Calculated properties

| compound | symmetry | system | functional | remark | result |
|---|---|---|---|---|---|
| 4H-SiC | P63mc | interstitial C next to interstitial O, net spin 0 μB at charge 0 and 1 μB at charge -1, in a metastable form at charge 0 | hybrid DFT (HSE06) | - | total mass-weighted distortion ΔQ (0/-1) 0.79 amu^½ Å; maximum ionic displacement between the 0 and -1 charge states 0.07 angstrom |
| calcium difluoride | No. 225 | complex formed by a native F interstitial and a Na dopant on a Ca site, ground-state structure at each charge state q | hybrid DFT (HSE06) | the supercell may bias an open shell's anisotropy; not checked against measurements | lowest principal value of the elastic dipole tensor for q = +1, E_F = E_VBM (positive = expansive) 5.8 eV; middle principal elastic dipole moment at charge +1, Fermi level at VBM (sign convention: positive expands the crystal) 9.3 eV; largest elastic dipole eigenvalue at charge +1, Fermi energy at the valence-band maximum (positive if the lattice expands) 9.7 eV |